Simulation summary

## AlCa4Cu3 (space group Pmm2), Li(Cu) (site 1 of 3), 1 in 12
r2SCAN results
density of states within about 0.4 eV of the Fermi level: 0.638 states/eV per atom

## R-Nb2O5 (space group C2/m), P substituting for O (next to 3 Nb), 1 in 30
HSE06 results
substitution energy: 6.86 eV

## β-plumbous oxide, Re(Pb), 1 in 16
HSE06 results
calculated gap between filled and empty levels: 0.351 eV
net spin moment of the cell: 1 μB
largest spin moment on one atom: 0.073 μB

## Ag3Mg2O6Pt (space group C2/m)
PBEsol results
remark: without LO-TO splitting
top optical phonon: 632 cm⁻¹

## C5Ta3W2(010) slab (space group Immm), 8.8 Å film
MACE-MPA-0 (machine-learned potential) results
surface energy: 1.62 J/m²

## dimagnesium silicate (space group P-3m1), Bi(Si), 1 in 6
r2SCAN results
substitution energy: 8.21 eV

## Ca2HFBrCl (space group I212121)
rVV10 results
energy of formation: -2.47 eV per atom

## TlSe-type GaInTe2, Cu(Ga), 1 in 8
MS0 results
remark: doubtful: it includes the strain energy of another functional's geometry
substitution energy: 1.15 eV